Calculated properties

## indium gallium zinc oxide (ZnInGaO₄) [R3m], Mn substituting for Zn (MnZn)
r²SCAN results
Q_Bader(Mn), q = +3: 2.02 e
Q_Bader(Mn), q = +2: 1.93 e
Q_Bader(Mn), q = +1: 1.77 e
Q_Bader(Mn), q = 0: 1.47 e